First-principles data

| formula | space group | method | mean atomic volume [Å³ per atom] |
|---|---|---|---|
| TaWVP<sub>3</sub> | No. 8 | r²SCAN | 14.6 |
| ordered In<sub>0.5</sub>Ga<sub>0.5</sub>P<sub>0.5</sub>As<sub>0.5</sub> | No. 115 | LAK | 25.3 |